When the (210) facet of orthorhombic TiRhAs (Pnma, no. 62) is calculated with PET-MAD (on structures that it relaxed, not DFT), the barrier to splitting gaseous N2 by a learned potential, which relaxed the structures is 1.53 eV and the barrier to splitting adsorbed N2 by a learned potential, which relaxed the structures is 2.12 eV.
We ran VASP (r²SCAN) on +0.44% strained GaP with Mg doping of 2 × 10¹⁶ cm⁻³ and found that its binding energy is 46.1 meV, its rms radius is 2.45 nm and its freeze-out temperature is 125 K.